Simulation summary

formula, symmetry, method, result
Ca4Sn2F, I4/mmm, DFT-r2SCAN, shortest Ca–F bond length 2.33 Å; shortest Ca–Sn bond length 3.26 Å
SrYPt2, P4/mmm, DFT-r2SCAN, shortest Y–Pt bond length 2.95 Å; shortest Sr–Pt bond length 3.27 Å
RaPb2Se3, Immm, r2SCAN+rVV10, shortest Pb–Se bond length 3.05 Å; shortest Ra–Se bond length 3.20 Å
tetragonal Ca2PtZn3Ga4, P-4m2, DFT-r2SCAN, shortest Zn–Ga bond length 2.46 Å; shortest Pt–Ga bond length 2.52 Å; shortest Ca–Ga bond length 3.20 Å
hexagonal LaPt3Cu2, P6/mmm, DFT-r2SCAN, shortest Pt–Cu bond length 2.57 Å; shortest La–Cu bond length 3.14 Å
Li4Mg2HgTl, P-4m2, DFT-r2SCAN, shortest Li–Mg bond length 2.88 Å; shortest Mg–Hg bond length 2.88 Å; distance between nearest lithium atoms 2.89 Å; shortest Li–Tl bond length 2.92 Å
triclinic CsCuInP6O18, P-1, DFT-r2SCAN, shortest P–O bond length 1.47 Å; shortest Cu–O bond length 1.94 Å; shortest In–O bond length 2.14 Å; shortest Cs–O bond length 2.99 Å
rhombohedral VFe3Si4, R3, DFT-r2SCAN, shortest Fe–Si bond length 2.26 Å; shortest V–Si bond length 2.38 Å
trigonal HoYCu2O4, P-3m1, DFT-r2SCAN, shortest Cu–O bond length 1.81 Å; shortest Ho–O bond length 2.27 Å; shortest Y–O bond length 2.28 Å
tetragonal RuCu3Al4, P4/mmm, DFT-r2SCAN, shortest Cu–Al bond length 2.56 Å; shortest Ru–Al bond length 2.56 Å
rhombohedral YMg2Pd4In, R-3m, DFT-r2SCAN, shortest Pd–In bond length 2.72 Å; shortest Mg–Pd bond length 2.73 Å; shortest Y–Pd bond length 2.87 Å
NiTiS2, Pnma, DFT-r2SCAN, shortest Ni–S bond length 2.17 Å; shortest Ti–S bond length 2.42 Å
tetragonal Zr3Ag2, I4/mmm, DFT-r2SCAN, distance between nearest silver atoms 2.86 Å; shortest Zr–Ag bond length 2.94 Å; distance between nearest zirconium atoms 3.12 Å
Sr2YSe3, P-3m1, r2SCAN+rVV10, shortest Y–Se bond length 2.93 Å; shortest Sr–Se bond length 3.06 Å
cubic Co5PtS8, F-43m, DFT-r2SCAN, shortest Co–S bond length 2.23 Å; shortest Pt–S bond length 2.29 Å
Li2SrCaBi2, P-3m1, r2SCAN+rVV10, shortest Li–Bi bond length 2.81 Å; shortest Li–Ca bond length 3.19 Å; shortest Sr–Bi bond length 3.52 Å